| Crystal | Symmetry | System | Functional | Remark | Result |
|---|---|---|---|---|---|
| 2H-MoS2 | P63/mmc | interstitial H atom complexed with an interstitial H atom, 2H polytype, at the measured lattice, charge 0, Ci symmetry, local vibrational mode: the 3rd highest of 4, mainly a rattling of the whole H2 molecule | DFT-r2SCAN | - | harmonic isotopic wavenumber shift for H → D substitution at both H sites of the defect -154.4 cm-1; harmonic isotopic frequency ratio ω_H/ωD (D substituted at both H sites of the defect) 1.317 |
| wurtzite ZnO doped with 66.7% Mg on the cation sites | - | (0001) film, in-plane biaxial strain +2%, a single quasi-random Mg32Zn16O48 configuration | r2SCAN+rVV10 | this method missed its lab check | high-frequency dielectric constant perpendicular to the c axis 3.20; extraordinary component of the high-frequency dielectric tensor, E ∥ c 3.28 |
| gas-phase abstraction Rh(acac)(cod) + H → Rh(CH3C(O)CHC(CH2)O)(cod) + H2 | - | acac: acetylacetonate, cod: 1,5-cyclooctadiene | transition-state theory with Eckart tunneling on ωB97M-V//ωB97X-D3(BJ) | not checked against measurements | log10(k∞/k_coll) at 100 °C -6.1; log10(k∞/k_coll) at 200 °C -5.4; log10(k∞/k_coll) at 300 °C -4.8; log10(k∞/k_coll) at 400 °C -4.4 |
| Si(100)-(2×1):H with one H on each dimer atom | - | etch step (*Ge)2(*GeH)SiH + H2O2(g) → (*Ge)(*GeH)SiH(OH) + *Ge(OH) (H2O2 breaking the Si-Ge back bond; Ge in place of three of the site's Si neighbours), in-plane supercell area: 1.18 nm2 | rev-vdW-DF2//r2SCAN+rVV10 | not checked against measurements | reactant adsorption energy before reaction (negative means binding) -0.26 eV; reaction energy relative to the separated reactants -3.47 eV |
| the reaction WCl2* + H* → WCl* + HCl* on W(110) | - | - | rev-vdW-DF2 | this method missed its lab check; only an estimate, as no saddle converged | activation energy relative to the separately adsorbed reactants 2.76 eV |
| a stack of MoS2, MoS2 and WS2 (bottom to top) in AbA BcB AbA stacking | - | sites lettered from the bottom, anions in capitals, strained to a common lattice | rev-vdW-DF2 | not checked against measurements | interlayer gap d between layers 1 and 2 from the bottom, measured between facing atomic planes 3.017 Å; interlayer gap d between layers 2 and 3 from the bottom, measured between facing atomic planes 3.032 Å |
| MnP-type PtSi(010) carrying a lone O adsorbate in every surface cell | - | A = 134 Å² per surface cell | r2SCAN + Boltzmann transport | this method missed its lab check on pure metals | surface diffuseness 1 − p (0 = fully specular) 0.708; surface-scattering contribution to the resistivity–thickness product per surface, thick-film limit, averaged over current directions 20.60 μΩ cm nm; thickness-normalized surface resistivity contribution, Δρ·t per surface, thick film, [100] current direction 20.28 μΩ cm nm; thickness-normalized surface resistivity contribution, Δρ·t per surface, thick film, [001] current direction 20.91 μΩ cm nm; defect cross-section for diffuse scattering 53.6 Å²; Δ(ρt)/nd with nd in nm⁻² (clean surface as reference) 15.60 μΩ cm nm |
| electron-induced loss of a singly charged hydrogen cation from gas-phase GeH(NH2) leaving neutral Ge(NH2) and 2 free electrons | - | - | B2GP-PLYP-D3(BJ)//ωB97X-D3(BJ) | not checked against measurements | thermochemical threshold Eth(0 K) 16.43 eV |
| gaseous SiF3(O2CH) | - | name: trifluoro(formato)silane | ωB97X-D3(BJ) | - | Hirshfeld atomic charge of Si 0.67 e; Hirshfeld charge q(F) per atom -0.17 e; Hirshfeld charge on the formato ligand -0.15 e |
| bare AlN(11-20) | - | reaction Ge (adatom) + Al (top layer) → Ge (top layer) + Al (adatom) (an adatom's exchange into the top layer), 1.07 nm² simulation cell | r2SCAN+rVV10 | - | change in activation barrier due to zero-point energy -0.05 eV; difference in zero-point energy between products and reactants (products minus reactants) -0.02 eV |
| CuAl2 | I4/mcm | vacancy-mediated migration of Ag, substituting for Al, as a complex with a vacant Al site | DFT-r2SCAN | this method missed its lab check | activation energy of diffusion at a fixed vacancy concentration 0.50 eV |
| CH3OH* → CH3O* + H* on Rh(111) precovered with 3.0 CH2CHCH2/nm² | - | periodic surface cell of 1.01 square nanometres | optB88-vdW//rev-vdW-DF2 | not checked against measurements | ΔE_rxn (species adsorbed separately) -0.12 eV |